DFT results

We ran CCSD(T)//ωB97X-D3(BJ) on the gas-phase ion-pair formation e⁻ + AgMe → Ag⁺ + CH3⁻ + e⁻ (remark: not checked against measurements) and found that its reaction threshold energy from thermochemistry at 0 K is 9.36 eV. When an isolated neutral Te–Ba atom pair (state: lowest found, energy reference: free atoms) is calculated with scalar-relativistic MP2 (remark: not checked against measurements; less sure, as one determinant describes the pair poorly), the potential energy of interaction with the atoms 0.9 Å apart is 520.3 eV. When Ta(NtBu)(NEt2)3 adsorbed on bare TiN(100) (adsorbed without dissociation, 0.56/nm²) is calculated with r²SCAN+rVV10 (remark: this method missed its lab check), the adsorption energy, negative when adsorption is favourable is -1.82 eV. We ran PBEsol on Ni-substituted Pbca HfO₂ (antipolar orthorhombic), Ni/(all cations) = 6.25%, compensating O vacancy site fraction = 3.12% (stress-free, Hf₃₀Ni₂O₆₂ SQS supercell, one configuration) (remark: not checked against measurements) and found that its smallest pseudocubic lattice constant is 4.981 Å, its intermediate pseudocubic lattice parameter is 5.061 Å and its largest of the three pseudocubic cell lengths is 5.198 Å. We ran LAK on r²SCAN geometries on a Ga atom (bonded to 4 O; 3.60 Å from the defect) at an O vacancy (charge +2; the missing O was bonded to 1 Ga and 2 Zn; nearest metals Zn at 2.3 Å, Zn at 3.0 Å, Ga at 3.4 Å, Zn at 3.5 Å and Ga at 3.6 Å) in amorphous InGaZnO4 (remark: such values missed their lab check; a learned potential made the glass; includes a lasting rearrangement of the glass) and found that its ⁷¹Ga quadrupolar coupling constant C_Q is 13.2 MHz. We ran RPBE//r²SCAN+rVV10 on the reaction Si3H8(g) → Si2H5* + SiH3* (dissociative adsorption) at the two atoms of one dimer (bare Ge and bare Ge) on otherwise H-terminated Si(001)-(2×1) (lateral cell area of 2.36 nm²) (remark: not checked against measurements) and found that its E_ads of the unreacted molecule (negative = bound) is 0.21 eV and its reaction energy with the separated reactants as the zero of energy, to the product is -1.25 eV. When a Si₂Ge-back-bonded Ge dangling bond near the interface of SiO₂ with strain-free Si₀.₂₅Ge₀.₇₅(001) (Si₀.₂₅Ge₀.₇₅ side of interface 1, d = 0.9 Å) is calculated with HSE06 (remark: one site in one model), the spin-only total magnetic moment of the supercell, charge state +1 is 0.00 μB, the shortest bond distance from the Ge atom, to a neighbouring Si, charge state +1 is 2.396 Å and the intrinsic atomic orbital (IAO) partial charge of Ge in charge state +1 is 0.15 e. We ran HSE06 on r²SCAN geometries on Ti on Si's site at the C core of the Frank partial of vacancy type in silicon carbide (SiC) in No. 186 (4H polytype, b = 1/4[0001], line direction ⟨11-20⟩, fault plane (0001), lowest-energy core found, one defect every 12.3 Å along the line) (remark: the same calculation in r2SCAN missed its lab check in Si) and found that its E_b to the dislocation (E_b > 0 attractive), E_F − E_VBM = 0.74 eV is 1.85 eV and its E_b to the dislocation (E_b > 0 attractive), E_F − E_VBM = 2.27 eV is 1.75 eV. We ran r2SCAN on an O atom (neighbours Ga at 1.86 Å (which has 3 O), Zn at 1.95 Å (4 O), Zn at 1.95 Å (4 O); 3.2 Å from the defect) at an O vacancy (charge +1; the missing O was bonded to 1 In, 1 Ga and 2 Zn; nearest metals Ga at 1.8 Å, Zn at 2.0 Å, In at 2.5 Å, Zn at 2.6 Å and Ga at 3.2 Å) in amorphous In-Ga-Zn-O (In:Ga:Zn = 1:1:4) (remark: not checked against measurements; a learned potential made the glass; this form is never the stable one in HSE06) and found that its Fermi contact coupling A_iso of ¹⁷O is -43.7 MHz, its smallest-magnitude principal component of the oxygen-17 hyperfine interaction is -31.3 MHz, its principal ¹⁷O HFCC (middle in magnitude) is -31.7 MHz and its largest-magnitude principal value of the ¹⁷O hyperfine tensor is -68.1 MHz. We ran PBE0-D3(BJ)/SMD//B3LYP-D4 with no outer waters on the aqueous conversion of [ZrF(OH)(H2O)6]²⁺ (dodecahedral, singlet) to [ZrF(OH)(H2O)4]²⁺ (octahedral, singlet) (equation balanced using liquid H2O) (remark: not checked against measurements) and found that its standard-state Gibbs free energy change (25 °C) is -5.0 kJ/mol. We ran harmonic transition-state theory on RPBE//rev-vdW-DF2 on the surface reaction RuH(PF₂)₂(PF₃)_ads → Ru(PF₂)₂(PF₃)_ads + H_ads on single-crystal Ru(0001) (remark: a ligand is bound by another atom than usual) and found that its base-10 logarithm of the per-site reverse rate constant in s⁻¹ at 300 °C and unit coverages is 12.5. We ran optB88-vdW//r²SCAN+rVV10 on the reaction C2H5S* → C2H5* + S* at a full inhibitor layer of ethanethiol (bound by EtSH → C2H5S* + ½ H2; 5.9 per nm²) on bare (110) face of molybdenum (slab cell with a surface area of 1.54 nm²) (remark: r2SCAN+rVV10 missed its lab check on layers' densities and losses; the products may lie far above their lowest places) and found that its reaction energy ΔE, products in the adsorbed state is 0.20 eV.